When Ba₂MgIn₄Al₃ (No. 115) is calculated with r²SCAN, the magnitude of the Mg quadrupole coupling constant is 5.70 MHz and the highest NQR transition frequency for Mg is 1.71 MHz.
We ran r²SCAN on Sr₂Zn₇Ga (No. 115) and found that its magnitude of the Ga quadrupole coupling constant is 14.9 MHz and its highest NQR transition frequency for Ga is 7.43 MHz.
We ran r²SCAN on BaCaAg₁₀ (No. 47) and found that its magnitude of the Ca quadrupole coupling constant is 2.25 MHz and its highest NQR transition frequency for Ca is 0.482 MHz.
We ran r²SCAN+U on CoCrV₄O₁₂ (No. 1) and found that its magnitude of the Cr quadrupole coupling constant is 13.8 MHz and its highest NQR transition frequency for Cr is 6.94 MHz.
When TaMnGe (No. 189) is calculated with r²SCAN, the magnitude of the Mn quadrupole coupling constant is 3.10 MHz and the highest NQR transition frequency for Mn is 0.901 MHz.
We ran r²SCAN+U on NaScVCl6 (P-31c) and found that its magnitude of the Sc quadrupole coupling constant is 0.944 MHz, its highest NQR transition frequency for Sc is 0.202 MHz, its Vzz(V) is -0.052 ×10²¹ V/m², its vanadium electric field gradient (EFG) asymmetry parameter is 0.00, its magnitude of the V quadrupole coupling constant is 0.065 MHz and its highest NQR transition frequency for V is 0.014 MHz.
When CaMg₂Ag (No. 63) is calculated with r²SCAN, the magnitude of the Mg quadrupole coupling constant is 3.61 MHz, the highest NQR transition frequency for Mg is 1.02 MHz, the Vzz(Ag) is 5.76 ×10²¹ V/m² and the silver electric field gradient (EFG) asymmetry parameter is 0.60.
When Ti₂PtCuGa₂ (No. 187) is calculated with r²SCAN, the magnitude of the Cu quadrupole coupling constant is 15.3 MHz and the highest NQR transition frequency for Cu is 7.67 MHz.
We ran r²SCAN on SrNiHfS₃ (No. 11) and found that its magnitude of the Ni quadrupole coupling constant is 8.09 MHz, its highest NQR transition frequency for Ni is 4.05 MHz, its Vzz(Hf) is -9.49 ×10²¹ V/m², its hafnium electric field gradient (EFG) asymmetry parameter is 0.81, its magnitude of the Hf quadrupole coupling constant is 773 MHz and its highest NQR transition frequency for Hf is 154 MHz.
We ran r²SCAN on Ti₃Mo₂Zn (No. 65) and found that its magnitude of the Zn quadrupole coupling constant is 8.71 MHz and its highest NQR transition frequency for Zn is 2.54 MHz.
When Sr₂NiNbO₆ (No. 87) is calculated with r²SCAN+U, the magnitude of the Ni quadrupole coupling constant is 17.7 MHz, the highest NQR transition frequency for Ni is 8.83 MHz, the Vzz(Nb) is -4.52 ×10²¹ V/m², the niobium electric field gradient (EFG) asymmetry parameter is 0.00, the magnitude of the Nb quadrupole coupling constant is 35.0 MHz and the highest NQR transition frequency for Nb is 5.83 MHz.
We ran r²SCAN on Ca2HfZrO6 (P21/c) and found that its magnitude of the Hf quadrupole coupling constant is 455 MHz, its highest NQR transition frequency for Hf is 94.6 MHz, its Vzz(Zr) is 2.38 ×10²¹ V/m², its zirconium electric field gradient (EFG) asymmetry parameter is 0.48, its magnitude of the Zr quadrupole coupling constant is 10.1 MHz and its highest NQR transition frequency for Zr is 2.92 MHz.